DFT-LDA predicts that K1 Na1 O4 Rb1 Re1 in I-4, no. 82 (remark: doubtful: the cell and its end members may not have kept one structure) has an energy of mixing ΔE_mix (reference states: RbK2ReO4 and RbNa2ReO4, both in space group I-4) of -11.40 meV atom⁻¹.